Computed values

According to TASK, a-HfO2/a-In2O3 interface with a nearby oxygen vacancy (z = 0.6 Å into a-In2O3 (z = 0 at interface 1), bonding neighbors: 1 Hf, 2 In) (remark: one site in one model; one charge is only metastable; the glass itself may hold the carrier; a lower state of another sort isn't counted; a lower structure may be missing; the same calculation in HSE06 missed its lab check) has a (+2/+1) charge transition level above the VBM of amorphous In2O3 of 2.03 eV.